{"formula": "Hf2ZrN2", "sg": "C2/m", "xc": "DFT (PBEsol)", "density of states within about 0.4 eV of the Fermi level [states/eV per atom]": 0.452}
{"formula": "BaCa2FeO5", "sg": "No. 71", "xc": "r2SCAN meta-GGA", "density of states within about 0.4 eV of the Fermi level [states/eV per atom]": 0.193, "spin polarisation near the Fermi level [%]": 79.45, "highest zone-centre vibration of the computed cell [cm⁻¹]": 587.9, "largest spin moment on one atom [μB]": 3.340}
{"formula": "Ti10CdIn", "sg": "C2/m", "xc": "SCAN", "density of states within about 0.4 eV of the Fermi level [states/eV per atom]": 1.241}
{"formula": "MgCd3B8", "sg": "P6/mmm", "xc": "r²SCAN+D4", "density of states within about 0.4 eV of the Fermi level [states/eV per atom]": 0.203}